First-principles data

With MS-B86bl, we obtain for Ba2CuO3 in Immm a DOS within ~0.2 eV of E_F of 0.117 states/eV per atom.

With r²SCAN, we obtain for ZnAu2Sn in Fm-3m (lattice parameters set to MgAu2Sn values) a DOS within ~0.2 eV of E_F of 0.374 states/eV per atom, a mean Fermi velocity ⟨v_F⟩ of 12.22 10⁵ m/s, a ħω_p (directional average) of 8.846 eV and a direction-averaged resistivity scaling figure of merit (ρ_0λ) of 8.029 10⁻¹⁶ Ω m².

Calculations on TaNi3 in P63/mmc with HSE yield a DOS within ~0.2 eV of E_F of 0.356 states/eV per atom.

With r²SCAN+rVV10, we obtain for FeCu4S4 in I-42m (at 1.5 gigapascals) a DOS within ~0.2 eV of E_F of 0.304 states/eV per atom, a spin polarization around the Fermi energy of 94.15 % and a maximum atom-resolved spin moment of 3.234 μ_B.

With vdW-DF-cx, we obtain for MnFeTe2 in P-4m2 a DOS within ~0.2 eV of E_F of 0.528 states/eV per atom, a mean Fermi velocity ⟨v_F⟩ of 3.695 10⁵ m/s, a spin polarization around the Fermi energy of 26.97 % and a maximum atom-resolved spin moment of 2.161 μ_B.

With r²SCAN, we obtain for V5In in Cmmm (lattice parameters set to V5Al values) a DOS within ~0.2 eV of E_F of 0.746 states/eV per atom, a ħω_p (directional average) of 3.499 eV and a direction-averaged resistivity scaling figure of merit (ρ_0λ) of 12.53 10⁻¹⁶ Ω m².

With r²SCAN+SOC, we obtain for LaYSn2 in P4/mmm a DOS within ~0.2 eV of E_F of 0.862 states/eV per atom.

With DFT-LDA, we obtain for Nb2ZrC3 in Immm a DOS within ~0.2 eV of E_F of 0.328 states/eV per atom.

With r²SCAN+rVV10, we obtain for beta-titanium tribromide (at 1 gigapascals) (remark: doubtful: the k-mesh, or the interpolation on it, may be too coarse) a DOS within ~0.2 eV of E_F of 0.745 states/eV per atom, a spin polarization around the Fermi energy of 58.00 % and a maximum atom-resolved spin moment of 0.135 μ_B.

Calculations on GeNb3C3Sn in Pmm2 (biaxially strained by +1% in the (001) plane) with DFT-LDA yield a DOS within ~0.2 eV of E_F of 0.511 states/eV per atom.

Calculations on Ga2NSb in Pmc21 (at 4 GPa) with GGA-PBEsol yield a DOS within ~0.2 eV of E_F of 0.224 states/eV per atom.

Calculations on In3GaPSb3 in R3m with DFT-LDA yield a DOS within ~0.2 eV of E_F of 0.044 states/eV per atom.